Formula  Space group  Functional  Result
Li2TlNbS4  I-42m, No. 121  r2SCAN  EFG V_zz (Nb) -3.20 ×10²¹ V/m²; electric field gradient asymmetry η at the niobium nucleus 0.00; absolute value of the nuclear quadrupole coupling constant of niobium 24.7 MHz; highest nuclear quadrupole resonance frequency of niobium 4.12 MHz; EFG V_zz (S) -0.59 ×10²¹ V/m²; electric field gradient asymmetry η at the sulfur nucleus 0.95
Cs2GeI2Br2  I4/mmm, No. 139  r2SCAN+rVV10  effective mass of electrons 0.27 m_0